Calculations on an O atom (bonded to 1 In and 2 Zn; to 2 In and 2 Zn without the defect; 2.89 Å from the defect) at interstitial H (charge -1; as a hydroxyl; nearest metals Ga at 2.5 Å, In at 2.6 Å, Zn at 2.8 Å, In at 3.0 Å and In at 3.1 Å) in low-density a-InGaZnO₄ (ρ = 5.24 g/cm³) with HSE06 on r2SCAN geometries (remark: such values missed their lab check; a learned potential made the glass; metals trap two of the electrons, and in HSE06 such forms are almost never as stable as charge +1; the sign means little, as η is near 1) yield a NQCC C_Q for ¹⁷O of 5.13 MHz. With HSE06 on r2SCAN geometries, we obtain for an O atom (bonded to 3 In and 1 Zn; 3.58 Å from the defect) at an O vacancy (charge 0; the missing O was bonded to 2 In and 1 Ga; nearest metals In at 1.7 Å, In at 1.8 Å, Ga at 2.2 Å, In at 3.6 Å and Zn at 3.8 Å) in amorphous 10:1:1 indium-gallium-zinc oxide (remark: such values missed their lab check; a learned potential made the glass; it may ionize in a larger cell) a NQCC C_Q for ¹⁷O of 3.99 MHz.